First-principles data

crystal	case	functional	average bond length for the stretching mode [Å]
(101) surface of α-cristobalite SiO2 with 4.9 Q³ silanols/nm²	band of the antisymmetric C-H stretch of CH3 bonded to Si (6 modes per cell) at the reacting site before the step O-SiMe3* + [AlMe2(OiPr)]2 → O-Al2Me3(OiPr)2* + SiMe4 (earlier: SiMe3(NMe2) binds at O-H and loses NMe2 as HNMe2), lateral cell size 1.6 nm²	DFT (PBEsol)	1.104